r²SCAN gives a (0001) slab of Sc$_{5}$Ge$_{3}$ in P6$_{3}$/mcm (remark: on (0001), next to Sc) a dissociation barrier of adsorbed NH$_{3}$ (r2SCAN) of 0.79 eV, a r2SCAN dissociative adsorption energy of NH$_{3}$ (adjacent fragments) of -3.10 eV and a transition-state (TS) energy for NH$_{3}$ splitting at the r2SCAN level of -0.393 eV. RPBE gives a (010) slab of cobaltite (CoAsS) a RPBE-calculated oxygen adsorption energy ΔE_O* of 1.73 eV, a CO adsorption energy (RPBE) of -1.13 eV and a ΔE(*O) − ΔE(*CO) (GGA-RPBE) of 2.87 eV. HSE predicts that BiRhTe in P213 has a calculated direct band gap of 0.63 eV and a calculated fundamental gap including spin–orbit effects of 0.29 eV. HSE predicts that Y$_{2}$ScN$_{3}$ in P-3m1 has a magnetic moment of 0.00 Bohr magnetons per atom.